DFT results

Calculations on InAu$_{2}$Li$_{4}$Ge (space group P-4m2, tetragonal) with DFT (r2SCAN) yield an average volume per atom of 16 Å³ per atom.
Calculations on LaSb$_{5}$O$_{12}$ (space group R-3m, rhombohedral) with hybrid DFT (HSE06) yield a computed band gap of 4.7 eV.
Calculations on AlHf$_{2}$Ge$_{2}$ (space group P-3m1, trigonal) with DFT (r2SCAN) yield a formation energy from the elements of -0.2 eV atom⁻¹.
Calculations on Ag$_{4}$Mg (space group I4/m, tetragonal) (compare: elements) with DFT (PBE) yield a volume per atom (PBE) of 17.96 Å³ per atom and a GGA-PBE formation energy E$_{form}$ of -0.137 eV atom⁻¹.